Simulation summary

sublimation 1/4 Ag4(C6H14PSSe)4(s) → AgC6H14PSSe(g) (C6H14PSSe has SMILES CC(C)P(=S)([Se-])C(C)C), molecular crystal, space group P21/c, 4 formula units per primitive cell, an ordered model of a disordered crystal by r2SCAN-D4//rev-vdW-DF2 (remark: the same calculation in rev-vdW-DF2 missed its lab check on differences between like compounds) -> static sublimation energy (no vibrations) 226.5 kJ/mol, sublimation enthalpy at 298 K (estimated as the static energy minus 2RT) 221.5 kJ/mol
bare monoclinic HfO2(-111), C atom (bonded to 2 O and C, and to O of the surface) of intact adsorbed EtCOOH, coverage 0.76 per nm² by HSE06 ΔSCF on r2SCAN+rVV10 geometries (remark: its lab check passed, but had no case like this; at best metastable, as a reacted form is lower; a bond of the surface opens) -> core-level C 1s binding energy (from the vacuum level of the adsorbate-free surface, calibrated to one measured line) 294.46 eV